First-principles data

the reaction cyclo[C(CHO)CHCHCHCH]* + O* → cyclo[C(CO)CHCHCHCH]* + OH* on Rh(100) by r2SCAN+rVV10//rev-vdW-DF2 (remark: the same calculation in rev-vdW-DF2 missed its lab check) -> activation barrier from the separately adsorbed reactants 1.01 eV
reaction HfCp2* + H* → Hf(Cp)* + CpH* on Si-terminated HfSi(210) (axes b < c < a) by optB88-vdW//rev-vdW-DF2 (remark: the same calculation in rev-vdW-DF2 missed its lab check; the saddle is only one stage's, and another may be higher; a lower path, on which other bonds change too, may exist; DFT didn't follow the whole path) -> activation barrier from the separately adsorbed reactants 1.38 eV